First-principles data

When the reaction OH* + EtOH → OEt* + H2O (surface group's replacement) on hydroxylated wurtzite ZnO(0001), with 5.6 bridging OH per nm² (1.08 nm² cell) is calculated with r²SCAN+rVV10 (remark: the polar slab has an unscreened field; the product isn't quite the equation's), the interatomic distance of the newly created Zn-O bond in the reaction product is 2.19 Å and the interatomic distance of the newly created H-O bond in the reaction product is 0.96 Å.